compound; system; theory; remark; quadrupole coupling C_Q of ⁶⁷Zn [MHz]; field-gradient asymmetry η
amorphous InGaZnO4 quenched at 270 K/ps; Zn atom (bonded to 5 O at 1.95 to 2.14 Å), sample 7, generated by quenching, no defect introduced; r²SCAN; "such values missed their lab check; a learned potential made the glass"; -6.6; 0.46